According to DFT-PBE, In$_{2}$CuAg$_{5}$ in Pmm2 (uniaxial strain ∥ [010]: +2%) has a cell volume per atom of 18.3 A^3/atom.